DFT results

At the LAK with a full core hole on r²SCAN geometries level, an O atom (neighbours In at 2.03 Å (which has 5 O), In at 2.06 Å (5 O), In at 2.12 Å (5 O)) in amorphous oxide of In and Zn in the atomic ratio 5:1 (non-defective cell, melt-quench realization 5, spectrum broadened by 1 eV, photon energies calibrated using the experimental ZnO peak) (remark: such values missed their lab check; a learned potential made the glass) shows a rising-edge energy at 0.25 Mb in the O K-edge absorption spectrum of 531.39 eV, a centre of gravity of the oxygen K-edge X-ray absorption spectrum over 528–548 eV of 538.45 eV, a X-ray absorption peak energy E<sub>p</sub> (O K edge, 1st of 2 peaks) of 533.0 eV and an O K-edge XAS peak position (peak 2 of 2) of 538.1 eV.
At the r²SCAN with half a core hole level, an O atom (neighbours Zn at 1.92 Å (which has 4 O), Zn at 2.02 Å (4 O), In at 2.16 Å (5 O), Zn at 2.16 Å (4 O); 2.25 Å from the defect) at an O vacancy (charge 0; the missing O was bonded to 3 In and 1 Zn; nearest metals In at 1.9 Å, Zn at 2.3 Å, In at 2.4 Å, In at 2.5 Å and Zn at 2.8 Å) in a-In–Ga–Zn–O with cation ratio In:Ga:Zn = 2:1:3 (broadening = 1 eV, energy calibrated to expt. ZnO peak) (remark: such values missed their lab check; a learned potential made the glass; it may ionize in a larger cell) shows a rising-edge energy at 0.25 Mb in the O K-edge absorption spectrum of 531.34 eV, a centre of gravity of the oxygen K-edge X-ray absorption spectrum over 528–548 eV of 538.45 eV, a X-ray absorption peak energy E<sub>p</sub> (O K edge, 1st of 4 peaks) of 533.2 eV, an O K-edge XAS peak position (peak 2 of 4) of 534.6 eV, an energy of the 3rd of 4 peaks in the O K-edge XAS spectrum of 537.1 eV and an O K-edge NEXAFS peak position (4th of 4) of 538.8 eV.
At the r²SCAN with a full core hole level, an O atom (of a hydroxyl; neighbours Ga at 1.87 Å (which has 4 O), Ga at 1.96 Å (6 O); H at 0.976 Å; 0.98 Å from the defect) at interstitial H (charge +1; as a hydroxyl; nearest metals Ga at 2.4 Å, Ga at 2.5 Å, In at 3.0 Å, Ga at 3.2 Å and Ga at 3.3 Å) in amorphous oxide of In and Ga in the atomic ratio 1:2 (broadening = 1 eV, energy calibrated to expt. ZnO peak) (remark: such values missed their lab check; a learned potential made the glass; includes a lasting rearrangement of the glass) shows a rising-edge energy at 0.25 Mb in the O K-edge absorption spectrum of 534.27 eV, a centre of gravity of the oxygen K-edge X-ray absorption spectrum over 528–548 eV of 539.63 eV and a photon energy at the only peak of the oxygen K-edge X-ray absorption spectrum of 537.6 eV.
At the r²SCAN with half a core hole level, an O atom (neighbours In at 2.17 Å (which has 5 O), In at 2.18 Å (6 O), In at 2.18 Å (5 O), In at 2.29 Å (6 O)) in amorphous oxide of In and Ga in the atomic ratio 2:1 (non-defective cell, melt-quench realization 7, spectrum broadened by 1 eV, photon energies calibrated using the experimental ZnO peak) (remark: such values missed their lab check; a learned potential made the glass) shows a rising-edge energy at 0.25 Mb in the O K-edge absorption spectrum of 531.64 eV, a centre of gravity of the oxygen K-edge X-ray absorption spectrum over 528–548 eV of 538.14 eV, a X-ray absorption peak energy E<sub>p</sub> (O K edge, 1st of 2 peaks) of 533.5 eV and an O K-edge XAS peak position (peak 2 of 2) of 537.6 eV.
At the LAK with a full core hole on r²SCAN geometries level, an O atom (neighbours Zn at 1.98 Å (which has 4 O), In at 2.05 Å (4 O), In at 2.07 Å (5 O); 2.35 Å from the defect) at an O vacancy (charge +2; the missing O was bonded to 2 In and 2 Zn; nearest metals In at 2.4 Å, In at 2.5 Å, Zn at 2.6 Å, Zn at 2.6 Å and Zn at 3.4 Å) in amorphous In-Zn oxide (In:Zn = 1:5) (1 eV broadening, energy scale calibrated to ZnO's measured peak) (remark: such values missed their lab check; a learned potential made the glass) shows a rising-edge energy at 0.25 Mb in the O K-edge absorption spectrum of 531.22 eV, a centre of gravity of the oxygen K-edge X-ray absorption spectrum over 528–548 eV of 538.13 eV, a X-ray absorption peak energy E<sub>p</sub> (O K edge, 1st of 2 peaks) of 532.4 eV and an O K-edge XAS peak position (peak 2 of 2) of 541.1 eV.
At the LAK with a full core hole on r²SCAN geometries level, the mean spectrum of 8 random O atoms in amorphous In-Ga-Zn oxide (In:Ga:Zn = 3:1:2) (defect-free, quenched sample 6, 1 eV broadening, energy scale calibrated to ZnO's measured peak) (remark: such values missed their lab check; a learned potential made the glass) shows a rising-edge energy at 0.25 Mb in the O K-edge absorption spectrum of 531.79 eV, a centre of gravity of the oxygen K-edge X-ray absorption spectrum over 528–548 eV of 538.45 eV and a photon energy at the only peak of the oxygen K-edge X-ray absorption spectrum of 534.3 eV.
According to r²SCAN with half a core hole, an O atom (neighbours Zn at 2.00 Å (which has 4 O), Zn at 2.05 Å (4 O), In at 2.11 Å (6 O), In at 2.15 Å (5 O)) in amorphous InGaZnO4 of low density (4.75 g/cm³) (defect-free, quenched sample 6, 1 eV broadening, energy scale calibrated to ZnO's measured peak) (remark: such values missed their lab check; a learned potential made the glass) has a rising-edge energy at 0.25 Mb in the O K-edge absorption spectrum of 531.65 eV, a centre of gravity of the oxygen K-edge X-ray absorption spectrum over 528–548 eV of 538.75 eV, a X-ray absorption peak energy E<sub>p</sub> (O K edge, 1st of 3 peaks) of 533.8 eV, an O K-edge XAS peak position (peak 2 of 3) of 537.8 eV and an energy of the 3rd of 3 peaks in the O K-edge XAS spectrum of 541.2 eV.
At the LAK with a full core hole on r²SCAN geometries level, an O atom (neighbours Ga at 1.86 Å (which has 4 O), In at 2.12 Å (6 O), In at 2.30 Å (6 O), Zn at 2.39 Å (5 O)) in a-In–Ga–Zn–O with cation ratio In:Ga:Zn = 2:3:1 (non-defective cell, melt-quench realization 4, spectrum broadened by 1 eV, photon energies calibrated using the experimental ZnO peak) (remark: such values missed their lab check; a learned potential made the glass) shows a rising-edge energy at 0.25 Mb in the O K-edge absorption spectrum of 531.98 eV, a centre of gravity of the oxygen K-edge X-ray absorption spectrum over 528–548 eV of 538.32 eV, a X-ray absorption peak energy E<sub>p</sub> (O K edge, 1st of 4 peaks) of 533.3 eV, an O K-edge XAS peak position (peak 2 of 4) of 535.4 eV, an energy of the 3rd of 4 peaks in the O K-edge XAS spectrum of 538.0 eV and an O K-edge NEXAFS peak position (4th of 4) of 543.8 eV.
According to LAK with a full core hole on r²SCAN geometries, an O atom (neighbours In at 2.04 Å (which has 5 O), In at 2.10 Å (6 O), In at 2.11 Å (6 O)) in amorphous oxide of In and Ga in the atomic ratio 1:1 (non-defective cell, melt-quench realization 5, spectrum broadened by 1 eV, photon energies calibrated using the experimental ZnO peak) (remark: such values missed their lab check; a learned potential made the glass) has a rising-edge energy at 0.25 Mb in the O K-edge absorption spectrum of 531.63 eV, a centre of gravity of the oxygen K-edge X-ray absorption spectrum over 528–548 eV of 538.35 eV, a X-ray absorption peak energy E<sub>p</sub> (O K edge, 1st of 3 peaks) of 533.3 eV, an O K-edge XAS peak position (peak 2 of 3) of 537.9 eV and an energy of the 3rd of 3 peaks in the O K-edge XAS spectrum of 546.1 eV.
According to r²SCAN with half a core hole, an O atom (neighbours Ga at 1.84 Å (which has 4 O), In at 2.05 Å (5 O), Zn at 2.06 Å (5 O)) in a-In–Ga–Zn–O with cation ratio In:Ga:Zn = 1:4:1 (sample from quench run 6, no defects, structurally rearranged to lower energy, line broadening of 1 eV, absolute energy scale set by the measured peak of ZnO) (remark: such values missed their lab check; a learned potential made the glass) has a rising-edge energy at 0.25 Mb in the O K-edge absorption spectrum of 531.61 eV, a centre of gravity of the oxygen K-edge X-ray absorption spectrum over 528–548 eV of 538.99 eV, a X-ray absorption peak energy E<sub>p</sub> (O K edge, 1st of 4 peaks) of 536.2 eV, an O K-edge XAS peak position (peak 2 of 4) of 539.5 eV, an energy of the 3rd of 4 peaks in the O K-edge XAS spectrum of 542.2 eV and an O K-edge NEXAFS peak position (4th of 4) of 545.4 eV.
At the r²SCAN with half a core hole level, an O atom (neighbours Ga at 1.84 Å (which has 4 O), Ga at 1.88 Å (3 O), Zn at 1.94 Å (4 O); 2.94 Å from the defect) at an O vacancy (charge 0; the missing O was bonded to 3 Ga; nearest metals Ga at 1.4 Å, Ga at 1.9 Å, Ga at 2.7 Å, Zn at 3.2 Å and Ga at 3.5 Å) in amorphous oxide of Ga and Zn in the atomic ratio 2:1 (broadening = 1 eV, energy calibrated to expt. ZnO peak) (remark: such values missed their lab check; a learned potential made the glass) shows a rising-edge energy at 0.25 Mb in the O K-edge absorption spectrum of 532.45 eV, a centre of gravity of the oxygen K-edge X-ray absorption spectrum over 528–548 eV of 539.34 eV, a X-ray absorption peak energy E<sub>p</sub> (O K edge, 1st of 3 peaks) of 534.4 eV, an O K-edge XAS peak position (peak 2 of 3) of 537.8 eV and an energy of the 3rd of 3 peaks in the O K-edge XAS spectrum of 539.4 eV.
According to r²SCAN with half a core hole, an O atom (neighbours Ga at 1.84 Å (which has 4 O), Ga at 1.85 Å (4 O), Zn at 1.93 Å (4 O); 3.76 Å from the defect) at an O vacancy (charge +2; the missing O was bonded to 2 Ga and 1 Zn; nearest metals Ga at 1.9 Å, Zn at 2.0 Å, Ga at 2.7 Å, Ga at 3.3 Å and Zn at 3.4 Å) in amorphous oxide of Ga and Zn in the atomic ratio 1:1 (broadening = 1 eV, energy calibrated to expt. ZnO peak) (remark: such values missed their lab check; a learned potential made the glass) has a rising-edge energy at 0.25 Mb in the O K-edge absorption spectrum of 533.08 eV, a centre of gravity of the oxygen K-edge X-ray absorption spectrum over 528–548 eV of 539.15 eV, a X-ray absorption peak energy E<sub>p</sub> (O K edge, 1st of 2 peaks) of 537.3 eV and an O K-edge XAS peak position (peak 2 of 2) of 544.9 eV.